{"formula": "RbIn5S8", "sg": "C2/m, No. 12", "case": "indium self-interstitial", "xc": "HSE06", "transition level above valence band (+3/+1) [eV]": 1.69, "transition level below conduction band (+3/+1) [eV]": 0.64}
{"formula": "Ca2Ta2O7", "sg": "C2/m, No. 12", "case": "calcium self-interstitial", "xc": "HSE06", "remark": "further charges may be stable", "transition level above valence band (+2/+1) [eV]": 4.89, "transition level below conduction band (+2/+1) [eV]": 1.36, "transition level above valence band (+1/0) [eV]": 5.09, "transition level below conduction band (+1/0) [eV]": 1.16}
{"formula": "wurtzite ZnO", "case": "hydrogen–silicon defect pair (H_{i}–Si_{Zn})", "xc": "r2SCAN", "transition level above valence band (+3/+1) [eV]": 1.32}
{"formula": "2H-ZnSe", "case": "terbium-for-zinc substitution", "xc": "r2SCAN with HSE06 band edges", "remark": "4f levels left out", "transition level above valence band (+1/0) [eV]": 2.43, "transition level below conduction band (+1/0) [eV]": 0.02}
{"formula": "Zn8TeSe7", "sg": "F-43m", "case": "F on Te's site", "xc": "DD-RSH-CAM", "transition level above valence band (+1/-1) [eV]": 2.19, "transition level below conduction band (+1/-1) [eV]": 0.51}
{"formula": "Bi6Ti3TeO18", "sg": "P1, No. 1", "case": "titanium monovacancy, 1a (0.36, 0.04, 0.78)", "xc": "HSE06", "transition level above valence band (+1/0) [eV]": 0.79, "transition level below conduction band (+1/0) [eV]": 2.96, "transition level above valence band (0/-1) [eV]": 1.50, "transition level below conduction band (0/-1) [eV]": 2.24, "transition level above valence band (-1/-2) [eV]": 1.55, "transition level below conduction band (-1/-2) [eV]": 2.19}
{"formula": "Mg2HgCdS4", "sg": "I-42m, No. 121", "case": "lithium-for-magnesium substitution", "xc": "HSE06", "transition level above valence band (+1/-1) [eV]": 0.72, "transition level below conduction band (+1/-1) [eV]": 1.87}
{"formula": "K3OI", "sg": "Pm-3m, No. 221", "case": "potassium monovacancy", "xc": "r2SCAN+rVV10 with HSE06 band edges", "remark": "further charges may be stable", "transition level above valence band (0/-1) [eV]": 1.02, "transition level below conduction band (0/-1) [eV]": 1.35}
{"formula": "RbBaScSi3O9", "sg": "P21/c, No. 14", "case": "oxygen monovacancy, site multiplicity 4, Wyckoff letter e, coordinates 0.1 0.71 0.0", "xc": "HSE06", "remark": "further charges may be stable", "transition level above valence band (+2/+1) [eV]": 3.27, "transition level below conduction band (+2/+1) [eV]": 3.23, "transition level above valence band (+1/0) [eV]": 3.36, "transition level below conduction band (+1/0) [eV]": 3.15}
{"formula": "Dy2O3", "sg": "Ia-3, No. 206", "case": "silicon-for-oxygen substitution", "xc": "r2SCAN with HSE06 band edges", "remark": "4f levels left out", "transition level above valence band (+4/+3) [eV]": 3.22, "transition level below conduction band (+4/+3) [eV]": 2.26, "transition level above valence band (0/-2) [eV]": 4.77, "transition level below conduction band (0/-2) [eV]": 0.71}
{"formula": "MgZn2N2", "sg": "P-3m1, No. 164", "case": "magnesium monovacancy", "xc": "r2SCAN with HSE06 band edges", "remark": "further charges may be stable", "transition level above valence band (0/-1) [eV]": 0.01, "transition level below conduction band (0/-1) [eV]": 1.44, "transition level above valence band (-1/-2) [eV]": 0.06, "transition level below conduction band (-1/-2) [eV]": 1.39}
{"formula": "InAl2As3", "sg": "Cc", "case": "As on In's site", "xc": "r2SCAN+rVV10 with HSE06 band edges", "transition level above valence band (+2/+1) [eV]": 0.42, "transition level below conduction band (+2/+1) [eV]": 1.62, "transition level above valence band (+1/0) [eV]": 0.86, "transition level below conduction band (+1/0) [eV]": 1.18, "transition level above valence band (0/-1) [eV]": 1.93, "transition level below conduction band (0/-1) [eV]": 0.10}
{"formula": "Mg2HgSe3", "sg": "Cc, No. 9", "case": "hydrogen interstitial defect", "xc": "r2SCAN+rVV10 with HSE06 band edges", "transition level above valence band (+1/-1) [eV]": 1.75, "transition level below conduction band (+1/-1) [eV]": 0.45}
{"formula": "stannite Cu2CdSiTe4", "sg": "I-42m", "case": "Ni on Cu's site", "xc": "r2SCAN+rVV10 with HSE06 band edges", "transition level above valence band (+1/0) [eV]": 0.37, "transition level below conduction band (+1/0) [eV]": 0.93, "transition level above valence band (0/-1) [eV]": 0.98, "transition level below conduction band (0/-1) [eV]": 0.31}
{"formula": "2H-WSe2", "case": "nickel-for-tungsten substitution", "xc": "HSE06", "remark": "further charges may be stable", "transition level above valence band (+1/0) [eV]": 0.16, "transition level below conduction band (+1/0) [eV]": 1.36, "transition level above valence band (0/-1) [eV]": 0.64, "transition level below conduction band (0/-1) [eV]": 0.88, "transition level above valence band (-1/-2) [eV]": 1.35, "transition level below conduction band (-1/-2) [eV]": 0.17}
{"formula": "Ca4Ta2O9", "sg": "P21/c, No. 14", "case": "calcium self-interstitial", "xc": "r2SCAN with HSE06 band edges", "remark": "further charges may be stable", "transition level above valence band (+2/+1) [eV]": 4.68, "transition level below conduction band (+2/+1) [eV]": 0.90}